Calculated properties

Within optB88-vdW//rev-vdW-DF2, the reaction SiH4* → SiH3* + H* on Si-terminated MnP-type RhSi(011) (axes b < a < c) precovered with 4.4 PF3 per nm² (in-plane cell area 1.58 nm²) (remark: the same calculation in rev-vdW-DF2 missed its lab check on clean surfaces' barriers; no saddle was found on the path; it binds differently on the clean surface) is found to have a change in energy of the proposed path's highest point on going from the clean to the covered surface, both measured from the gas of 0.05 eV.

Within RPBE//rev-vdW-DF2, the reaction Ru(CO)2* → Ru(CO)* + CO* on Ru/Si-terminated CsCl-type RuSi(110) precovered with 8.2 SiCl per nm² (0.97 nm² cell) (remark: the layer has a lower arrangement that the search missed; the barrier may be too high, as the path starts above the reactants' lowest state; the surface itself rearranges; the layer rearranges into a higher form than its reference, and a lower one may exist; the search may have missed a lower arrangement of the layer; the layer is metastable; no saddle was found on the path) is found to have a change in energy of the proposed path's highest point on going from the clean to the covered surface, both measured from the gas of 1.18 eV.

the reaction Ir(acac)(CO)2* → Ir(CO)2* + acac* on Ir(111) precovered with 11.2 Al per nm² (1.61 nm² cell, acac: acetylacetonate) was studied in rev-vdW-DF2 (remark: this method missed its lab check on clean surfaces' barriers; the surface itself rearranges; the layer rearranges into a higher form than its reference, and a lower one may exist; the search may have missed a lower arrangement of the layer; no saddle was found on the path; it binds differently on the clean surface), where its change in energy of the proposed path's highest point on going from the clean to the covered surface, both measured from the gas equals -1.99 eV.